We ran r2SCAN on Ba₃Ag₄Al₂ (C2/m) and found that its CIELAB lightness L* is 78, its redness (a*) is 0.00, its b* coordinate in CIELAB colour space is 6 and its chroma C* is 6. We ran r2SCAN on Al₂B₁₂H₁₂ (Fm-3) and found that its energy above the convex hull is 59 meV atom⁻¹, its E_coh is 4.29 eV/atom and its calculated density is 1.14 g/cm^3. When Hf₃TaN (Pm-3m) is calculated with r2SCAN, the N(E_F) including spin-orbit coupling is 0.51 per eV per atom and the cohesive energy with SOC is 6.84 eV/atom. When Sr₂Rh₄ZnSn₃ (P-4m2) is calculated with r2SCAN, the N(E_F) is 0.44 per eV per atom.